Calculations on MnFeGa2 (P4/mmm) with MS-PBEl yield a N(E) within ~0.4 eV of EF of 0.482 states/eV per atom, a spin polarisation in the vicinity of the Fermi level of -34.27 % and a largest local spin magnetic moment μ_spin of 2.760 μB. Calculations on tetragonal FeIr₃ (P4/mmm) (ε_biax = +2.4% in the (110) plane) with r2SCAN yield a N(E) within ~0.4 eV of EF of 0.959 states/eV per atom, a maximum zone-centre phonon frequency ω_max of the modelled cell of 202.7 cm-1, a largest local spin magnetic moment μ_spin of 3.305 μB, an E(ε) − E(0) of 29.61 meV/atom and a mean in-plane stress (negative in compression) of 13.62 GPa. With LDA, we obtain for NbTi5C6 (P-3m1) a N(E) within ~0.4 eV of EF of 0.228 states/eV per atom. With PBEsol, we obtain for hexagonal AlC₂Zr₃ (P6₃/mmc) (fixed Ti₃AlC₂ cell) a N(E) within ~0.4 eV of EF of 0.446 states/eV per atom.